DFT results

Task: estimate the rev-vdW-DF2 result for CH2CCHCH on Rh(111).
Answer: net Bader charge on the adsorbate -0.43 e, work function change on adsorption (one adsorbate per 1.01 nm²) -0.60 eV and highest harmonic wavenumber of the adsorbate 3020 cm-1